Calculations on gaseous MnCp(CO)(N2) (name: carbonyl(cyclopentadienyl)(dinitrogen)manganese) with B2GP-PLYP-D3(BJ)//ωB97X-D3(BJ) (remark: not checked against measurements; spin-contaminated) yield an anion vertical detachment energy of 0.68 eV.
With HSE06, we obtain for an interstitial Au atom in zinc-blende GeSi (remark: a lower state may be missing; a less sure level; unreliable, as a larger cell changes the relaxation energy greatly; this method missed its lab check on levels) a relaxation energy (hole capture at charge 0) of 0.16 eV.
With r2SCAN, we obtain for Ag migration by the vacancy mechanism in Al (space group Fm-3m) (on Al's site, paired with a vacancy of Al) a magnetic moment of Ag (at the transition state) of 0 μB, a relaxation volume (at the transition state) of 1.1 Å³ and a shortest Ag-Al distance (at the transition state) of 2.57 Å.
With r2SCAN+rVV10, we obtain for polar orthorhombic (Pca21) Hf$_{0.5}$Zr$_{0.5}$O$_2$ with Ag on 6.25% of the cation sites and compensating vacancies on 4.69% of the O sites (stress-free, one quasi-random Hf15Zr15Ag2O61 cell) a mean Bader charge of Ag of 0.64 e, a mean Bader charge of Hf of 2.72 e, a mean Bader charge of Zr of 2.68 e and a mean Bader charge of O of -1.35 e.
With HSE06 on r2SCAN geometries, we obtain for a Ga atom (bonded to 4 O; 3.64 Å from the defect) at an O vacancy (charge +2; the missing O was bonded to 3 In; nearest metals In at 2.2 Å, In at 2.4 Å, In at 2.7 Å, Ga at 2.8 Å and Zn at 3.3 Å) in amorphous indium gallium zinc oxide with an atomic ratio of In:Ga:Zn = 2:3:1 (remark: such values missed their lab check; a learned potential made the glass) a quadrupole coupling C_Q of ⁷¹Ga of -13.9 MHz.
Calculations on dissolved Al in RuSi (space group Pm-3m) (rich limits set by the pure elements or spontaneous vacancies, ignoring other compounds) with PBEsol on r2SCAN geometries (remark: the same calculation in r2SCAN missed its lab check; may not be converged with the cell's size; this route is in doubt) yield an equilibrium activation energy of diffusion by Ru vacancies, from its most stable site (Ru-rich) of 8.99 eV and an equilibrium activation energy of diffusion by Ru vacancies, from its most stable site (Si-rich) of 6.23 eV.
With DD-PBE0 on HSE06 geometries, we obtain for Fe on Al's site in wurtzite AlN (space group P63mc) (charge -1, spin 2, about Cs symmetry, nucleus: N with 3 Al at 1.84 to 1.85 Å and 1 Fe at 2.04 Å, 2.04 Å from the atom with the most spin, mean of 2 alike) an isotropic ¹⁴N hyperfine coupling a of 1.80 MHz, an axial ¹⁴N hyperfine coupling b (A∥ = a + 2b) of 0.45 MHz, a quadrupole coupling eQVzz/h of ¹⁴N of -0.10 MHz and a net spin on the atom (in its Voronoi cell) of 0.062 electrons.
With a mean-field microkinetic model on optB88-vdW//rev-vdW-DF2 (worse than guessing on published processes), we obtain for a two-step thermal ALD recipe for Ru on Ru(0001) (Ru(η4-C4H6)(PhEt) → HCHO) (doses: 10 Pa for 2 s then 100 Pa for 10 s, with 5 s purges, PhEt: ethylbenzene) (remark: this model missed its lab check; the precursor already loosens a ligand as it lands; the model has no sink for the precursor's carbon, so any that stays limits growth; no growth of Ru, with solid C favoured; that may be false, as this functional puts deposition too far uphill) a net Ru growth per cycle (100 °C) of 0.00 atoms/nm² and a net Ru growth per cycle (200 °C) of 0.013 atoms/nm².
Calculations on the ligand transfer F* + SiI(CH3)3 → I* + SiF(CH3)3, which hands I to a top Zn atom (originally bonded to 4 F and 1 O) on fluorinated wurtzite ZnO(10-10) with 11.9 F/nm² (1.34 nm² cell) with HSE06-D3(BJ)//r2SCAN+rVV10 (remark: not checked against measurements; the surface is metastable, as it has a lower form) yield an energy of the most strongly bound state found (relative to the separated reactants) of -2.14 eV and a reaction energy (from the most strongly bound state found to the separated products) of 0.76 eV.
With HSE06 on r2SCAN geometries, we obtain for an In atom (bonded to 5 O; 3.54 Å from the defect) at an O vacancy with one H 3.0 Å away (charge -1; as H on metal; the missing O was bonded to 1 In and 3 Zn; the metals nearest to the vacant site are Zn at 1.4 Å, Zn at 1.5 Å, In at 2.1 Å, Zn at 2.5 Å and Zn at 3.2 Å) in amorphous InZnO_x (In/Zn = 1/3) (remark: such values missed their lab check, which had only other elements; a learned potential made the glass; it may ionize in a larger cell; metals trap two of the electrons, and in HSE06 such forms are almost never as stable as charge +1) a quadrupole coupling C_Q of ¹¹⁵In of -185 MHz.
Calculations on a S-vacancy complex in cubic diamond (C) (net spin 0 μB at charge 0 and 1 μB at charge -1) with HSE06 (remark: such values missed their lab check) yield an emission width at 0 K (electron capture at charge 0) of 0.33 eV and an emission width at 0 K (hole capture at charge -1) of 0.33 eV.
Calculations on an O atom (bonded to 4 In; 3.63 Å from the defect) at an O vacancy holding one H (charge +1; as H on metal; the missing O was bonded to 3 In and 1 Ga; nearest metals Ga at 2.0 Å, In at 2.1 Å, In at 2.2 Å, In at 2.4 Å and In at 3.6 Å) in amorphous InGaO_x (In/Ga = 3/1) with HSE06 on r2SCAN geometries (remark: such values missed their lab check; a learned potential made the glass) yield a quadrupole coupling C_Q of ¹⁷O of 2.80 MHz.
Calculations on bond scission in adsorbed CH$_2$CCHC(CH$_2$)OH yielding CH$_2$CCHC(CH$_2$)O* + H* on the Ni/Si termination of NiSi(010) (Miller indices for b < a < c) with rev-vdW-DF2 yield a O-H distance in the transition state (breaking bond) of 1.21 Å, a magnitude of the transition state's imaginary frequency (rigid slab) of 1196 cm-1, a net Bader charge on the adsorbate in the transition state of -1.80 e and a zero-point correction to the forward barrier of -0.19 eV.
With r2SCAN+rVV10, we obtain for the band of the torsion of OH bonded to Si (one mode per cell) at the reacting site before the step O-HfBr3* + H2S → O-HfBr2(SH)* + HBr (earlier: HfBr4 binds at O-H and loses Br as HBr) on OH-terminated α-cristobalite SiO$_2$(101) with 4.9 single Si-OH groups per nm² (1.6 nm² cell) (remark: such values missed their lab check in r2SCAN+rVV10) a harmonic wavenumber of 489 cm-1 and a harmonic wavenumber with D in place of H of 351 cm-1.
Calculations on one Se atom on free-standing single-layer 1H-MoS$_2$ bearing one top-face O-for-S substitution (where it lands from above) with r2SCAN+rVV10 (remark: within the noise) yield a harmonic wavenumber of the guest with the sheet held still (2nd highest mode) of 63 cm-1 and a harmonic wavenumber of the guest with the sheet held still (3rd highest mode) of 56 cm-1.
Calculations on H_O in a-InWO (In:W = 5:1) (Fermi level at the conduction band minimum, against ½O2 and ½H2) with HSE06 (remark: a learned potential made the glass; not checked against measurements; single trapped electrons weren't searched, and may be lower in hybrids; some of its traps are shallow in r2SCAN, and may ionise in a larger cell) yield a standard deviation over sites of the formation energy (charge -1) of 0.48 eV.